First-principles data

Q: What does r²SCAN+rVV10 give for a top Hf atom (originally bonded to 6 F) carrying 2 OH (the surface has 2 F fewer) on HfF4(100) (1.52 nm² cell)?
A: The Bader charge q of the hafnium atom is 2.85 e, the summed ligand Bader charge is -1.24 e, the Hf atom outward displacement is 0.02 Å, the minimum bond length of the Hf atom to the surface is 2.04 Å and the number of surface atoms still bonded to the Hf atom is 4.